{"formula": "NbC", "sg": "Fm-3m", "case": "interstitial N, under 1 bar each of NH3 and H2, if no compound forms", "xc": "r2SCAN", "remark": "not checked against measurements; the defect's cell may have distorted, which slightly raises its energy", "log10 of the solubility in N atoms per host atom (100 °C)": -56.3, "log10 of the solubility in N atoms per host atom (400 °C)": -30.1, "log10 of the solubility in N atoms per host atom (800 °C)": -17.7}